{"compound": "LaPt3B", "space_group": "P4mm", "system": "Au substituting for Pt (Au_Pt) (9-fold site), 8.33% Au doping", "method": "HSEsol", "near-Fermi-level density of states (DOS, window half-width ≈ 0.4 eV) [states/eV per atom]": 0.251}
{"compound": "InP", "space_group": "P42/mnm", "system": "(001)-oriented surface, 18.7-Å-thick slab", "method": "DFT (PBEsol)", "valence band maximum below the vacuum level [eV]": 5.2, "experiment": "InP (F-43m): ionisation energy 5.7 eV (photoemission threshold)"}